Calculated properties

When ZrPd₆In intermetallic (P4/mmm, no. 123) is calculated with PBEsol, the density of electronic states g(E) within roughly 0.4 eV on either side of the Fermi level is 0.448 states/eV per atom.
When the (001) surface of ScAsSe (Pnma, no. 62) (4.5 Å thick) is calculated with HSE06, the IP is 5.8 eV.
We ran r²SCAN on Ir substituting for Ag in Ag2O3 (Fdd2) (1 in 12) and found that its length of lattice vector a is 10.77 angstrom, its b-axis length is 13.17 angstrom, its c is 3.498 angstrom, its ⟨d⟩ from the doped site to its 4 NNs is 1.884 angstrom and its volume change per atom is -1.121 %.
We ran HSE06 on neutral V_Au in TiAuAl₂ intermetallic (P4/mmm, no. 123) (supercell of 32 atoms) and found that its density of electronic states g(E) within roughly 0.4 eV on either side of the Fermi level is 0.429 states/eV per atom.
We ran HISS on Ta₅B₂Ge (Fmmm, no. 69) and found that its density of electronic states g(E) within roughly 0.4 eV on either side of the Fermi level is 0.231 states/eV per atom.
We ran r²SCAN on Hf₅PtZn₄ intermetallic (P4/mmm, no. 123) and found that its length of lattice vector a is 3.314 angstrom, its c is 16.16 angstrom, its volumetric mass density is 12.62 g/cm3, its average distance from each atom to its closest neighbor is 2.839 angstrom and its smallest interatomic separation is 2.830 angstrom.
When neutral Ta_Pd in Ta₂Pd intermetallic (Fmmm, no. 69) (in the tantalum-rich limit, using a cell of 27 atoms) is calculated with r2SCAN-L (remark: doubtful: it includes the strain energy of another functional's geometry), the E_f is 1.1 eV.
We ran PET-MAD-S 1.6 (machine-learned potential) on Nb₄RuRhAl₆ intermetallic (P-3m1, no. 164) and found that its ΔH_f is -0.6 eV atom⁻¹.
Experimentally, Sn2S3 (Pnma) has a formation enthalpy of -63 kcal/mol (298 K). We ran r2SCAN+rVV10 on Sn2S3 (R-3) and found that its ΔH_f is -0.5 eV atom⁻¹.
We ran MS-B86bl on U₂SbAsSe₂ (P2₁/m, no. 11) and found that its magnetization M is 0.8 μB per atom.
We ran r2SCAN+SOC on the (110) surface of Ti3Rh2Pd (P4/mmm) (8.2 Å film) and found that its work function Φ is 4.2 eV.
When Sc4IrBi2 (C2/c) is calculated with r²SCAN, the density of electronic states g(E) within roughly 0.4 eV on either side of the Fermi level is 0.646 states/eV per atom.
We ran HISS on the (110) surface of Mg₄ZnSn₃ intermetallic (P4/mmm, no. 123) (9.1 Å thick) and found that its work function Φ is 3.8 eV.
When Ga_In in In₂SSe₂ (I4₁md, no. 109) (1 out of 12) is calculated with sX-LDA, the calculated widest DOS gap near the Fermi level E_F is 1.922 eV and the calculated E_LUMO − E_HOMO is 1.922 eV.
When the (10-11) surface of Ti₂V₂W₃ intermetallic (R-3m, no. 166) (11.2 Å thick) is calculated with r²SCAN, the magnetization M is 0.6 μB per atom.
When indium gallium phosphide (In₅GaP₆) (C2, no. 5) is calculated with HSE06, the cell volume per atom is 25 A^3/atom.